Computed values

Calculations on Ir1 La1 Zn1 (0 0 1) [Pnma, No. 62] (12.3 Å thick) with HSE03 (remark: doubtful: it includes the strain energy of another functional's geometry) yield a surface energy γ of 1.15 J/m2.

With HSE12s, we obtain for Cu3 Pt3 Ti2 (10-10) [R32, No. 155] (4.0 Å thick) (remark: doubtful: it includes the strain energy of another functional's geometry) a surface energy γ of 1.72 J/m2.

Calculations on a neutral scandium antisite on the indium site in In2 N3 Sc1 [Immm, No. 71] (30-atom cell, chemical potentials of the pure elements) with HSE06 (remark: doubtful: it includes the strain energy of another functional's geometry) yield a defect formation enthalpy ΔH_f of -4.70 eV.

Calculations on Al4 Co1 Ir5 (1 1 0) [P4/mmm, No. 123] (8.4 Å thick) with r²SCAN yield an E_vac − E_F of 5.07 eV.